Simulation summary

r2SCAN molecular dynamics run on (2×1)-reconstructed Si0.5Ge0.5(100) surface with every dimer atom capped by a single Cl, one impact of a neutral 25 eV Kr atom, incident along the normal, on a line that passes 0.53 Å from Cl 2.0 Å above the top and 1.22 Å from Ge at the top, slab at 0 K (remark: one trajectory, not a mean) finished: max. Kr depth relative to the highest host atom (positive below, negative above) = -2.49 Å, projectile–Cl distance of closest approach = 1.83 Å, maximum E_recoil over all Si atoms of the slab = 3.87 eV, maximum E_recoil over all Ge atoms of the slab = 13.95 eV, maximum E_recoil over all Cl atoms of the slab = 5.41 eV